Simulation summary

According to r²SCAN+rVV10, the etch step (*N)2SiF2 + HF(g) + NH3(g) → (*N)SiF3 + *NH + NH3(g) (HF breaking the Si-N back bond, with NH3 as the proton's relay; once the site has reacted with 1 HF; the site also has a dative bond to *NH2) on β-Si3N4(0001) with 6.0 × 10¹⁴ OH/cm² and 6.0 × 10¹⁴ NH/cm² (1.50 nm² cell) (remark: not checked against measurements; a lower adsorbed state, with the proton already passed, may exist; a proton is already shared or passed in the adsorbed state; the surface is metastable, as it has a lower form) has a co-adsorption energy of both molecules before reaction (negative if bound) of -1.82 eV.

At the PBE0-D3(BJ) level, the gas-phase reaction InCl2(OPh) → InCl2 + OPh shows a In-O distance to the leaving ligand in the reactant of 1.974 Å, a total Wiberg-Mayer bond order to the leaving ligand of 0.73, a relaxed force constant of the bond that breaks of 290 N/m, a Bader charge on the leaving ligand in the reactant of -0.61 e and an electronic dissociation energy to unrelaxed fragments of 242 kJ/mol.